First-principles data

KInTe2 (I4/mcm), +4.5% biaxial strain in (110), no Poisson relaxation by GGA-PBE → hole effective mass mh* harmonically averaged over directions 0.694 m₀, E_strain 17.06 meV/atom, half-trace of the in-plane stress tensor (compression negative) 1.530 GPa
GaAl2BN4 (P3m1) by SCAN → hole effective mass mh* harmonically averaged over directions 0.651 m₀
Ca2SnTiO6 (Pmm2) by PBE+U (remark: doubtful) → hole effective mass mh* harmonically averaged over directions 1.633 m₀
Ba2AlTaO6 (Fm-3m) by RPBE → hole effective mass mh* harmonically averaged over directions 1.177 m₀, G_Hill 84.12 GPa, Hill Young's modulus EH 212.0 GPa, VRH Poisson's ratio 0.260, vL (polycrystal) 6.014 km s⁻¹